Simulation summary

We ran r²SCAN on monoclinic AgCoSe4 (No. 10) and found that its absorption of a small sphere in water (400 to 700 nm) is 15 μm²/μm³ and its absorption of a small sphere in water (700 to 1350 nm) is 3.2 μm²/μm³.
When orthorhombic Hf3CN2 (No. 71) is calculated with r²SCAN, the absorption of a small sphere in water (400 to 700 nm) is 47 μm²/μm³ and the absorption of a small sphere in water (700 to 1350 nm) is 2.0 μm²/μm³.
We ran r²SCAN on rhombohedral MgScSe2 (No. 166) and found that its absorption of a small sphere in water (400 to 700 nm) is 5.7 μm²/μm³ and its absorption of a small sphere in water (700 to 1350 nm) is 19 μm²/μm³.
When DyRhSn (P-62m) is calculated with r²SCAN, the absorption of a small sphere in water (400 to 700 nm) is 12 μm²/μm³ and the absorption of a small sphere in water (700 to 1350 nm) is 5.9 μm²/μm³.